DFT results

compound	space group	case	measured	method	remark	result
lithium orthoniobate (100) on top of orthorhombic barium titanate (100)	-	-	-	r²SCAN+rVV10	-	work of separation 1.92 J/m^2; minimum distance across the interface d_min 1.98 Å; interface dipole Δ -0.538 eV
aluminum oxychloride/palladium disulfide heterobilayer	-	-	-	r²SCAN+rVV10 with HSE06 band edges	this method failed a lab check: barrier for holes	VBM of PdS2 relative to AlOCl 2.72 eV
niobium disilicide on indium phosphide (110)	-	-	-	r²SCAN with HSE06 band edges	this method failed a lab check: a barrier's change between two contacts on one III–V crystal; this method failed a lab check: a barrier's change between two nitrides or other such compounds on Si or Ge	Schottky barrier to the conduction band 0.412 eV; Schottky barrier to the valence band 0.924 eV
P-3m1 HfTe2(0001) on P63mc ZnS(0001)A	-	-	-	r²SCAN+rVV10 with HSE06 band edges	this method failed a lab check: a barrier's change between two metals on one substrate	Schottky barrier to the conduction band 1.24 eV; Schottky barrier to the valence band 2.20 eV
Rb2PtS2(011) on top of zinc oxide (10-10)	-	-	-	r²SCAN+rVV10	-	work of separation 0.714 J/m^2; minimum distance across the interface d_min 2.44 Å; interface dipole Δ -2.17 eV
bismuth dioxide (111) on top of silver thioarsenate (010)	-	-	-	r²SCAN+rVV10	-	work of separation 0.805 J/m^2; minimum distance across the interface d_min 1.58 Å; interface dipole Δ 0.686 eV
2H-ScCuO2	No. 194	-	-	an optimally tuned hybrid (PBE-based)	-	tuned short-range exact-exchange admixture 29.1 %; spatial spread of the Wannier orbital on which the hybrid functional is tuned 0.76 Å²
indium(110) on top of vanadium phosphide (10-10)	-	-	-	r²SCAN+rVV10	-	work of separation 1.30 J/m^2; minimum distance across the interface d_min 2.58 Å; contact potential difference (CPD) -0.734 eV
Y3Ge5(010)/tantalum oxynitride (100) interface	-	-	-	r²SCAN+rVV10 with HSE06 band edges	this method failed a lab check: a barrier's change between two metals on one substrate	Schottky barrier to the conduction band 0.351 eV; Schottky barrier to the valence band 2.73 eV
indium(101) on top of ThRh3(111)	-	-	-	r²SCAN+rVV10	-	work of separation 2.87 J/m^2; minimum distance across the interface d_min 2.70 Å; contact potential difference (CPD) 0.0401 eV
R-3m PtCoO2(0001) on R-3m Bi2Se3(0001)	-	-	-	r²SCAN+rVV10	this method failed a lab check: work of separation	work of separation 2.43 J/m^2
MgMoN2(10-10) grown on silver indium sulfide (103)	-	-	-	r²SCAN+rVV10 with HSE06 band edges	-	VBM of MgMoN2 relative to AgInS2 1.48 eV; CBM of MgMoN2 relative to AgInS2 1.31 eV
platinum(II) sulfide (101) grown on cesium auride (110)	-	-	-	r²SCAN+rVV10 with HSE06 band edges	-	VBM of PtS relative to CsAu -0.184 eV; CBM of PtS relative to CsAu 0.313 eV
cadmium tin arsenide (110) on top of indium phosphide (110)	-	-	-	r²SCAN+rVV10	-	work of separation 1.48 J/m^2; minimum distance across the interface d_min 2.51 Å; interface dipole Δ -0.0509 eV
cesium(100) on top of yttrium monoselenide (100)	-	-	-	r²SCAN+rVV10	-	work of separation 0.282 J/m^2; minimum distance across the interface d_min 3.57 Å; contact potential difference (CPD) -0.653 eV
PtLaGe2	No. 63	(111) facet	-	DFT (r2SCAN)	-	vacuum work function 3.97 eV
monoclinic HZO(10-2) [ferroelectric hafnia (210)] on top of hexagonal gallium nitride (11-20)	-	-	-	r²SCAN+rVV10	-	work of separation 1.63 J/m^2; minimum distance across the interface d_min 1.91 Å; interface dipole Δ -0.364 eV
tricalcium tungstate (001) on top of ruthenium diantimonide (010), lattice match 4	-	-	-	r²SCAN+rVV10	-	work of separation 0.644 J/m^2; minimum distance across the interface d_min 2.03 Å; interface dipole Δ -2.76 eV
Co(0001) on ZrO2(−111) (baddeleyite structure)	-	-	Co on ZrO2: work of adhesion = 0.95 J/m² (liquid metal)	r²SCAN+rVV10	this method failed a lab check: a work of adhesion's change between two substrates	work of separation 1.41 J/m^2; work of adhesion (lesser of the work of separation and twice the metal surface energy) 1.41 J/m^2; wetting angle 117 degrees
phosphorus(010) grown on gallium arsenide (110)	-	-	-	r²SCAN+rVV10 with HSE06 band edges	-	VBM of P relative to GaAs 0.568 eV; CBM of P relative to GaAs -0.345 eV
LiAlGe(110) grown on indium phosphide (110)	-	-	-	r²SCAN+rVV10 with HSE06 band edges	-	VBM of LiAlGe relative to InP 1.30 eV; CBM of LiAlGe relative to InP 0.243 eV
strontium cyanamide (01-12) on top of tin dioxide (110)	-	-	-	r²SCAN+rVV10	-	work of separation 1.53 J/m^2; minimum distance across the interface d_min 2.18 Å; interface dipole Δ -2.58 eV
hafnium(0001) on top of tantalum diboride (0001)	-	-	-	r²SCAN+rVV10	-	work of separation 7.37 J/m^2; minimum distance across the interface d_min 2.45 Å; contact potential difference (CPD) -1.58 eV
C2/c Cu6Sn5(110) on Fm-3m SrS(100)	-	-	-	r²SCAN+rVV10	-	minimum distance across the interface d_min 2.28 Å; interface dipole Δ 1.69 eV
PtS2 on HfNCl	-	-	-	r²SCAN+rVV10	-	binding energy E_b 13.4 meV/Å²; interlayer spacing 3.36 Å; interface dipole Δ 0.0972 eV
LaOS(110) on top of indium nitride (10-10)	-	-	-	r²SCAN+rVV10	-	work of separation 1.51 J/m^2; minimum distance across the interface d_min 2.20 Å; interface dipole Δ -1.54 eV
indium nitride (10-10) grown on trigonal lanthanum oxide (01-11), lattice match 3	-	-	-	r²SCAN+rVV10 with HSE06 band edges	-	VBM of InN relative to La2O3 0.971 eV; CBM of InN relative to La2O3 -3.62 eV
Zn0.625Mg0.375O/zinc oxide heterostructure, (0001) orientation, at the in-plane lattice constant of GaN	-	-	-	HSE06+SOC	this method failed a lab check: barrier for holes	VBM of Zn0.625Mg0.375O relative to ZnO -0.364 eV
platinum(100) on top of Y3Ge5(001)	-	-	-	r²SCAN+rVV10	-	work of separation 5.00 J/m^2; minimum distance across the interface d_min 2.43 Å; contact potential difference (CPD) 1.36 eV
magnesium bromide/MoSi2N4 heterobilayer	-	-	-	r²SCAN+rVV10 with HSE06 band edges	this method failed a lab check: barrier for holes	VBM of MoSi2N4 relative to MgBr2 2.10 eV
zirconium disilicide (001) on top of Ba3SnO(110)	-	-	-	r²SCAN+rVV10	-	work of separation 1.12 J/m^2; minimum distance across the interface d_min 2.66 Å; contact potential difference (CPD) 2.76 eV
PtLa8Ge5	No. 82	-	-	DFT (r2SCAN)	-	atomic volume 29.2 Å3/atom